DFT results

At the r²SCAN+rVV10 level, a neutral Al self-interstitial (Alᵢ) in Al₄CoIr₂ (No. 166) (28-atom supercell, elemental reference states) shows a formation energy of -0.43 eV.
At the DFT-HSE06 level, the (110) surface of TiV4Pt5 (P4/mmm) (7.6 Å film) shows a work function of 4.61 eV.
At the DFT (LDA) level, Al₁₂V(001) surface (No. 204) (7.5 Å thick) shows a spin polarisation near the Fermi level of 2.25 % and a largest spin moment on one atom of 0.865 μB.
According to HISS+SOC, Al₂RhZr (No. 123) has a density of states within about 0.4 eV of the Fermi level of 0.424 states/eV per atom.
At the DFT-PBEsol level, Br on the O site (BrO) in Fe₂O₃ (No. 167) (1 out of 24) (remark: doubtful) shows a substitution energy of 5.28 eV.
At the DFT-PBEsol level, a neutral Cd self-interstitial (Cdᵢ) in HgCd₇S₆Te₂ (No. 156) (48-atom supercell, elemental reference states) shows a formation energy of 1.54 eV.
According to DFT-PBEsol, O substituting for F (next to 2 Ni and 1 Zn) in SrNi2ZnF8 (Cmmm) (1 in 32) has a net spin moment of the cell of 17 μB and a largest spin moment on one atom of 1.775 μB.
According to DFT-PBEsol, a slab cut parallel to the (001) plane of WZnO₄ (~8 Å slab cut parallel to {101} of the tetragonal parent structure, with S occupying the outermost O sites) has a mean distance to the nearest neighbour of 1.943 Å, a height between the outermost atoms of 8.684 Å and a distance from a replaced site to the nearest atom of the rest of the film of 2.217 Å.